Simulation summary

Q: What does r2SCAN give for La₈CoRuPt₂ (No. 10)?
A: The mean Bader charge on lanthanum atoms is 1.04 e, the mean Bader charge on cobalt atoms is -1.86 e, the mean Bader charge on ruthenium atoms is -2.14 e and the mean Bader charge on platinum atoms is -2.15 e.

Task: estimate the HSE06 result for Hg₂GeS₄ (No. 82).
Answer: calculated minimum direct band gap 2.01 eV, calculated band gap with SOC 1.99 eV and calculated lowest direct bandgap including spin-orbit interaction 1.99 eV